Simulation summary

interstitial hydrogen near the HfO2/Si(001) heterointerface (0.1 Å into the amorphous HfO2 from interface 2, the lower (001) face of Si against HfO2, bonded to 1 O at charge +1, bonded to 1 H at charge -1) was studied in DFT-HSE06 (remark: one site in one model; its rebonding leaves an atom further out short of a bond; this method missed its lab check), where its a_iso (29Si, atom with the most spin, q = 0) equals -290.4 MHz.